First-principles data

crystal, case, method, remark, result
"In-Ga-Zn oxide (amorphous, 2:3:1 metal atomic ratio)", "Ga atom (bonded to 5 O; to 4 O without the defect; 2.62 Å from the defect) at interstitial H (charge -1; as a hydroxyl; nearest metals In at 2.6 Å, Ga at 2.6 Å, In at 2.7 Å, Ga at 2.8 Å and In at 2.8 Å)", HSE06 on r²SCAN geometries, "such values missed their lab check; a learned potential made the glass; metals trap two of the electrons, and in HSE06 such forms are almost never as stable as charge +1; includes a lasting rearrangement of the glass", ⁷¹Ga C_Q 17.6 MHz
a-InGaO (In:Ga = 1:2), "Ga atom (bonded to 5 O; to 4 O without the defect; 2.40 Å from the defect) at interstitial H (charge -1; as a hydroxyl; nearest metals Ga at 2.4 Å, Ga at 2.4 Å, Ga at 2.5 Å, In at 2.6 Å and Ga at 3.1 Å)", LAK on r²SCAN geometries, "such values missed their lab check; a learned potential made the glass; metals trap two of the electrons, and in HSE06 such forms are almost never as stable as charge +1; includes a lasting rearrangement of the glass", ⁷¹Ga C_Q -23.1 MHz
amorphous In-Ga-Zn oxide (In:Ga:Zn = 1:4:1), "Ga atom (bonded to 4 O at 1.80 to 1.87 Å), defect-free, quenched sample 7", r²SCAN with semicore states, such values missed their lab check; a learned potential made the glass, ⁷¹Ga C_Q -19.7 MHz
amorphous Ga-Zn oxide (Ga:Zn = 5:1), "Ga atom (bonded to 5 O at 1.83 to 2.25 Å), defect-free, quenched sample 4", r²SCAN with semicore states, such values missed their lab check; a learned potential made the glass, ⁷¹Ga C_Q 26.1 MHz
amorphous Ga2O3, "Ga atom (bonded to 5 O at 1.84 to 1.98 Å), defect-free, quenched sample 7", LAK on r²SCAN geometries, such values missed their lab check; a learned potential made the glass, ⁷¹Ga C_Q -17.0 MHz
amorphous InGaZnO4 (cooled at 3 K/ps), "Ga atom (bonded to 4 O; 2.89 Å from the defect) at an O vacancy with one H 2.3 Å away (charge -1; as H on metal; the missing O was bonded to 2 In and 1 Ga; the metals nearest to the vacant site are Ga at 1.4 Å, In at 1.8 Å, In at 2.2 Å, Ga at 3.3 Å and Zn at 3.5 Å)", HSE06 on r²SCAN geometries, "such values missed their lab check; a learned potential made the glass; metals trap two of the electrons, and in HSE06 such forms are almost never as stable as charge +1", ⁷¹Ga C_Q 12.5 MHz
amorphous Ga-Zn oxide (Ga:Zn = 1:1), "Ga atom (bonded to 4 O; 3.55 Å from the defect) at an O vacancy with one H 3.9 Å away (charge -1; as H on metal; the missing O was bonded to 3 Ga; the metals nearest to the vacant site are Ga at 1.3 Å, Ga at 1.5 Å, Zn at 1.8 Å, Zn at 3.2 Å and Zn at 3.3 Å)", LAK on r²SCAN geometries, such values missed their lab check; a learned potential made the glass; metals trap two of the electrons, ⁷¹Ga C_Q 16.2 MHz
a-GaZnO (Ga:Zn = 2:1), "Ga atom (neighbours O at 1.90, 1.91, 1.98 and 1.98 Å; H at 1.59 Å; nearest metal Ga at 2.89 Å; 1.59 Å from the defect) at interstitial H (charge -1; as H on metal; nearest metals Ga at 1.6 Å, Ga at 2.5 Å, Zn at 2.6 Å, Ga at 2.9 Å and Ga at 3.1 Å)", r2SCAN meta-GGA, such values missed their lab check; a learned potential made the glass; usually not the lowest form at this charge, ⁷¹Ga C_Q -21.8 MHz; quadrupolar asymmetry 0.61
a-GaZnO (Ga:Zn = 1:2), "Ga atom (bonded to 5 O; 3.40 Å from the defect) at an O vacancy holding one H (charge +1; as H on metal; the missing O was bonded to 4 Zn; nearest metals Zn at 1.7 Å, Zn at 2.0 Å, Zn at 2.2 Å, Zn at 2.7 Å and Zn at 3.2 Å)", r2SCAN meta-GGA, such values missed their lab check; a learned potential made the glass, ⁷¹Ga C_Q 22.9 MHz; quadrupolar asymmetry 0.63
"In-Ga-Zn oxide (amorphous, 2:1:2 metal atomic ratio)", "Ga atom (bonded to 5 O; 3.97 Å from the defect) at interstitial H (charge -1; as H on metal; nearest metals Zn at 1.7 Å, Zn at 1.8 Å, In at 3.0 Å, Ga at 3.0 Å and In at 3.2 Å)", r2SCAN meta-GGA, "such values missed their lab check; a learned potential made the glass; usually not the lowest form at this charge; the sign means little, as η is near 1", ⁷¹Ga C_Q -16.5 MHz; quadrupolar asymmetry 0.97
"In-Ga-Zn oxide (amorphous, 1:3:6 metal atomic ratio)", "Ga atom (bonded to 4 O; to 5 O without the defect; 2.26 Å from the defect) at an O vacancy holding one H (charge +1; as H on metal; the missing O was bonded to 1 Ga and 3 Zn; nearest metals Zn at 1.6 Å, Ga at 2.3 Å, Zn at 2.5 Å, Ga at 3.0 Å and Zn at 3.2 Å)", LAK on r²SCAN geometries, such values missed their lab check; a learned potential made the glass, ⁷¹Ga C_Q 18.9 MHz
a-InGaO (In:Ga = 1:5), "Ga atom (bonded to 5 O; 2.19 Å from the defect) at an O vacancy holding one H (charge -1; as H on metal; the missing O was bonded to 3 Ga; nearest metals Ga at 1.7 Å, Ga at 1.8 Å, Ga at 2.2 Å, In at 3.2 Å and Ga at 3.4 Å)", LAK on r²SCAN geometries, "such values missed their lab check; a learned potential made the glass; metals trap two of the electrons, and in HSE06 such forms are almost never as stable as charge +1; the sign means little, as η is near 1", ⁷¹Ga C_Q -10.4 MHz
"In-Ga-Zn oxide (amorphous, 1:3:2 metal atomic ratio)", "Ga atom (bonded to 4 O; 3.00 Å from the defect) at interstitial H (charge -1; as a hydroxyl; nearest metals Ga at 2.4 Å, Zn at 2.4 Å, In at 2.7 Å, Ga at 3.0 Å and Ga at 3.0 Å)", LAK on r²SCAN geometries, "such values missed their lab check; a learned potential made the glass; metals trap two of the electrons, and in HSE06 such forms are almost never as stable as charge +1", ⁷¹Ga C_Q -17.1 MHz
amorphous In-Ga-Zn oxide (In:Ga:Zn = 3:2:1), "Ga atom (with a share of the trapped electrons; neighbours O at 1.86, 1.88 and 1.95 Å; nearest metal Ga at 2.60 Å; 1.54 Å from the defect) at an O vacancy (charge 0; the missing O was bonded to 1 In and 2 Ga; nearest metals Ga at 1.5 Å, Ga at 1.7 Å, In at 2.7 Å, Ga at 3.3 Å and Zn at 3.6 Å)", r2SCAN meta-GGA, "such values missed their lab check; a learned potential made the glass; the sign means little, as η is near 1", ⁷¹Ga C_Q 19.0 MHz; quadrupolar asymmetry 0.86